First-principles data

| Crystal | Symmetry | System | Method | Remark | Result |
|---|---|---|---|---|---|
| Re3N (rhenium nitride) | P-6m2, No. 187 | single-crystalline, (10-10) top surface, I ∥ [-12-10], specularity parameter p = 0 at all surfaces | r²SCAN + a Boltzmann size-effect model | not checked against measurements; its bulk resistivity comes from a calculation that missed its lab check | ρ_film (5 nm, 295 K) 26.7 μΩ·cm; ρ_film (10 nm, 295 K) 21.8 μΩ·cm; ρ_film (20 nm, 295 K) 19.2 μΩ·cm |
| gaseous ZrCl(NH2)2⁻ | - | singlet, anion of: diamidochlorozirconium | r²SCAN-D4//ωB97X-D3(BJ) | - | E(triplet) − E(singlet) 0.21 eV |
| O vacancy with two H inside, in amorphous InGaO (cation ratio In:Ga = 3:1) | - | mean over sites, E_F = E_c, versus ½O2 and ½H2 | DFT-HSE06 | a learned potential made the glass; not checked against measurements | formation energy at charge +2 2.16 eV; formation energy at charge 0 4.13 eV |
| Zn guest atoms at the symmetric (10-12)[1-210] tilt boundary of hcp Ru | - | solute in place of Ru, solute density per area 5.84 nm⁻² | DFT-r2SCAN | - | smallest distance between an zinc atom and any ruthenium atom 2.54 Å; d_min(Zn-Zn) 2.70 Å; Bader-analysis charge state of the zinc solute (negative = electrons gained) 0.25 e; normal expansion relative to the clean grain boundary -0.12 Å |